Calculated properties

Sc impurity replacing Hf at the 180° DW on (010) in the polar o-phase (Pca2_1) of Hf₀.₅Zr₀.₅O₂, tetragonal distortion pattern retained, polar layers in registry, alternating (001) cation planes, q = -1, defect at fractional coordinates (0, 0, 0) of the nonpolar parent, 53 Å² of wall per defect; r2SCAN+rVV10; d_min(Sc) at the lowest-energy domain-wall site: 2.06 Å; net Bader charge of Sc at its preferred position at the wall: 2.13 e; shortest Sc bond length in the preferred domain: 2.06 Å; Sc Bader charge in the more stable domain: 2.13 e
Sc in place of Li at the 180° domain wall on (11-20) in R3c LiNbO3, the Y wall, charge +2, defect at (0.25, 0.25, 0.25) of the non-polar parent's rhombohedral cell, one defect per 82 Å² of wall; r2SCAN+rVV10; d_min(Sc) at the lowest-energy domain-wall site: 2.03 Å; net Bader charge of Sc at its preferred position at the wall: 2.09 e; shortest Sc bond length in the preferred domain: 2.04 Å; Sc Bader charge in the more stable domain: 2.10 e
Sc_Ga + O_N complex at the (101̄0)-plane 180° domain wall in wurtzite GaN, zigzag IDB*, q = +1, defect sites (0.333, 0.667, 0) and (-0.333, 0.333, 0) in the nonpolar parent cell, 1 defect per 99 Å²; r2SCAN+rVV10; d_min(Sc) at the lowest-energy domain-wall site: 2.02 Å; net Bader charge of Sc at its preferred position at the wall: 1.92 e; d_min(O) at the lowest-energy domain-wall site: 1.96 Å; net Bader charge of O at its preferred position at the wall: -1.38 e; shortest Sc bond length in the preferred domain: 2.03 Å; Sc Bader charge in the more stable domain: 1.92 e